SevenNet-l3i5 (machine-learned potential) run on FeCu3S4 (P-43m) finished: formation energy = -0.28 eV/atom
rVV10 run on MoTiS2Te2 (P3m1) finished: volume = 23.0 Å³/atom
DFT-HSE06 run on HfCrN2 (I4_1/amd) finished: net magnetic moment = 0.71 μB/atom
DFT-PBEsol run on Nb3Ti3Si2 (Pmm2), 1 + 1 superlattice finished: density of states within about 0.4 eV of the Fermi level = 0.882 states/eV per atom
DFT-HSE06 run on Ir3Ta (P6_3/mmc) finished: calculated band gap = 0.00 eV
SevenNet-l3i5 (machine-learned potential) run on SrRhO (P42/mmc) (remark: doubtful: it relaxed to a cell whose proportions differ from the given one's by over 8%) finished: volume = 18.7 Å³/atom
DFT-HSE06 run on AgPtB (P-3m1), 4 + 4 superlattice (remark: doubtful: it includes the strain energy of another functional's geometry) finished: formation energy = 0.30 eV/atom
DFT-r2SCAN run on Sn2Au3Ag3 (Pmn2_1), 2 + 2 superlattice finished: mean distance from Au to its 12 nearest neighbours = 3.009 Å
vdW-DF-C09 run on zinc-blende Si0.5Ge0.5 (F-43m) finished: calculated band gap = 0.62 eV; vs experimental value: Si0.5Ge0.5 (alloy, amorphous): optical gap 1.43 eV (film, hydrogenated a-Si,Ge:H, about 50 at.% Ge, magnetron sputtered, Tauc plot)
DFT-PBEsol run on Y3ZnN (P4/mmm) finished: density of states within about 0.4 eV of the Fermi level = 0.877 states/eV per atom
DFT-HSE06 run on PtNiYB2C (Cmme), 1 + 1 superlattice finished: volume = 11.7 Å³/atom
r2SCAN+rVV10 run on GaAlB2N3Sb (R3m), 1 + 1 superlattice finished: calculated band gap = 0.00 eV